TiMn2S6 [C2/m] | DFT (LDA) | calculated band gap: 0.0 eV
L12 NbRh<sub>3</sub> (311), slab thickness = 5.8 Å | DFT (LDA) | calculated band gap: 0.0 eV
HfMo2N3 [P6322] | WC | calculated band gap: 0.0 eV
SrAgAl2Si [Imm2], (010) surface, 10.9 Å film | HSE12s | calculated band gap: 0.0 eV
gallium phosphide (GaP) [P4<sub>2</sub>/mnm] | hybrid DFT (HSE06) | calculated band gap: 1.9 eV [experimental value: GaP (phase not stated): band gap = 2.26 eV (indirect, p-type)]
sodium osmium ruthenium fluoride (Na<sub>2</sub>OsRuF<sub>12</sub>) [C2] | BLYP | calculated band gap: 0.4 eV
AlGaNb2O8 [P-1] | CAM-B3LYP | calculated band gap: 8.0 eV
Ti2Nb2C3N [R-3m], (11-20) surface, 6.2 Å film | hybrid DFT (HSE06) | calculated band gap: 0.0 eV
fcc NpH<sub>2</sub> (111), slab thickness = 5.9 Å | DFT-PBEsol (remark: not the ground state) | calculated band gap: 0.0 eV
BaIrNiCu [R3m], (11-20) surface, 6.3 Å film | HISS | calculated band gap: 0.0 eV
iron cobalt boride (FeCoB) [Ima2] | MS-PBEl | calculated band gap: 0.0 eV
mercury zinc telluride (HgZn<sub>4</sub>Te<sub>5</sub>) [Imm2], (100) face, slab thickness = 6.5 Å | HSE03 | calculated band gap: 2.2 eV